r2SCAN predicts that GdRh3 (Pm-3m) (remark: with most of the surface rearranged) has an elongation of the equilibrium shape of 1, a flatness of the equilibrium shape of 1, a share of the equilibrium shape on its main form of face of 53 %, a mean surface energy of the equilibrium shape of 1.676 J/m², a formation energy of a 5 nm particle of -0.243 eV per atom and a sphericity of the equilibrium shape of 0.98.

r²SCAN with spin-orbit coupling gives CdZnSi2P4 (I-4) a band gap with spin-orbit coupling in r2SCAN of 1.71 eV.

r²SCAN+rVV10 gives Ge2As2Te5 (P-3m1, no. 164) a net magnetic moment of 0.00 μB per atom.

r2SCAN gives FeCoPt2 (P4/mmm) a volume of 13.7 Å³ per atom.